Simulation summary

Formula, Space group, System, Functional, Remark, Result
RhZn2Ga, "P4/mmm, tetragonal", -, HSE06 hybrid DFT, -, electronic DOS in a window of about ±0.4 eV centered on the Fermi energy 0.309 states/eV per atom
HfNbIn, I4mm, "neutral In vacancy, 27-atom cell", HSE06 hybrid DFT, -, electronic DOS in a window of about ±0.4 eV centered on the Fermi energy 0.593 states/eV per atom
Sr3Au6Zn3Al2Ga, "F222, orthorhombic", -, PET-OMat-S (machine-learned potential), -, Hill shear modulus 13.88 GPa; Young's modulus (Voigt–Reuss–Hill average) 38.80 GPa; highest Γ-point phonon frequency of the simulation cell 230.6 cm⁻¹; excess enthalpy over a mechanical mixture of I-4m2 SrAu2ZnGa and I-4m2 SrAu2ZnAl -1.486 meV/atom; Poisson's ratio ν_H in the Hill approximation 0.397; polycrystalline longitudinal elastic wave velocity v_l 3.034 km/s
Au3Cu7Ga4, "P-1, triclinic", "neutral Ga vacancy (next to 3 Au and 7 Cu), 28 atoms per supercell, pure elements as reference", HSE06 hybrid DFT, doubtful: it includes the strain energy of another functional's geometry, defect formation energy 0.95 eV
Zr3Pd4Sb4, "P1, triclinic", "neutral Pd vacancy (site 3 of 4), 33 atoms per supercell, pure elements as reference", GGA-PBEsol, -, defect formation energy 1.50 eV
ordered Cd0.8Zn0.2Se, "R3m, rhombohedral", "(11-20) facet, slab thickness = 8.5 Å", r²SCAN+D3(BJ), doubtful: it includes the strain energy of another functional's geometry, surface energy per unit area 0.45 J/m^2
ordered In0.25Al0.75As0.5Sb0.5, "P3m1, trigonal", "(11-20) facet, slab thickness = 6.4 Å", GGA-PBEsol, -, ionization potential 5.06 eV
Mn2ZnO6, "P-31m, trigonal", "neutral O vacancy, 27 atoms per supercell", r2SCAN meta-GGA, -, mean radial displacement of the defect's first coordination shell (positive outward) 0.275 Å; maximum displacement of a host atom from its unrelaxed position 0.312 Å
CaGeO3, "R-3, rhombohedral", "(11-20) facet, slab thickness = 5.2 Å", DFT-LDA, doubtful: it includes the strain energy of another functional's geometry, surface energy per unit area 1.16 J/m^2
Au4Al3, "I4/mmm, tetragonal", "neutral interstitial C atom, 35 atoms per supercell", GGA-PBEsol, -, electronic DOS in a window of about ±0.4 eV centered on the Fermi energy 0.232 states/eV per atom
Pd5Sn, "Cmme, orthorhombic", -, HSE06 hybrid DFT, -, computed band gap 0.00 eV
Pb2ZrSnO6, R3, -, GGA-PBEsol, -, bulk modulus B 127 GPa